Calculated properties

With DFT-PBEsol, we obtain for Cs<sub>3</sub>TeO<sub>3</sub>F<sub>3</sub> (space group R3, no. 146) a mean electron mass of 0.66 electron masses.